Computed values

| Formula | System | Functional | Remark | Hirshfeld atomic charge q of the N reaction center at the transition state [e] | Highest occupied level of the slab relative to the vacuum level after the reaction and removal of any gaseous product [eV] | E_LUMO − E_vac of the slab after reaction, with any gaseous byproduct removed [eV] | net change over the step in the simulation cell's out-of-plane dipole (positive outwards, initial surface to final surface, any gas-phase product removed) [e Å] |
|---|---|---|---|---|---|---|---|
| a-InGaZnO4 at a surface coverage of 6.9 OH/nm² | reaction O-H* + HfCp(NMe2)3 → O-Hf(C5H5)(NMe2)2* + HNMe2 (first ligand exchange), cell area 1.16 nm² | r²SCAN+rVV10 | one patch of a glass that a learned potential made | -0.21 | -4.98 | -3.69 | 0.20 |